DFT results

compound  symmetry  case  theory  remark  result
wurtzite GaN  P63mc  Mn on Ga's site next to interstitial F, charge -1, spin 2, about Cs symmetry, nucleus: N with 1 Mn at 1.95 Å and 3 Ga at 1.95 to 1.96 Å, 1.95 Å from the atom with the most spin  DD-PBE0 on HSE06 geometries  -  isotropic ¹⁴N hyperfine coupling a -3.05 MHz; axial ¹⁴N hyperfine coupling b (A∥ = a + 2b) -0.69 MHz; quadrupole coupling eQVzz/h of ¹⁴N -0.35 MHz; net spin on the atom (in its Voronoi cell) -0.004 electrons
aluminum nitride (AlN)  -  (Y_Al–B_Al) defect complex, charge -1, spin 1/2, about Cs symmetry, nucleus: N with 1 B at 1.59 Å and 3 Al at 1.91 to 1.92 Å, 1.59 Å from the atom with the most spin, mean of 2 alike  r2SCAN on HSE06 geometries  in a test radical the isotropic part was over 25% off the all-electron value  isotropic ¹⁴N hyperfine coupling a 17.2 MHz; axial ¹⁴N hyperfine coupling b (A∥ = a + 2b) 1.94 MHz